Simulation summary

Q: What does r2SCAN give for Mn5Co3Sb4 (R3m)?
A: The magnetic moment is 1.21 μ_B/atom.